First-principles data

Formula	Symmetry	Functional	Mean atomic volume [Å3/atom]
infinite-layer CaCuO₂	-	r2SCAN	11.6
KSr2OsTc2O9	I4/mmm	HSE06	12.2
NdTiTe₃	Pnma	HSE06+D3	25.9
VRu₂B	I4̄	r2SCAN	11.5